| Compound | Functional | Remark | Energy of reaction with all species adsorbed separately [eV] |
|---|---|---|---|
| reaction BF* + H* → HF* + B* on Ru(0001) | rev-vdW-DF2 | not checked against measurements | 2.12 |
| CH3CCCCH3* dissociation to CH3CCCCH2* + H* at the (110) surface of molybdenum | RPBE//rev-vdW-DF2 | not checked against measurements | -0.01 |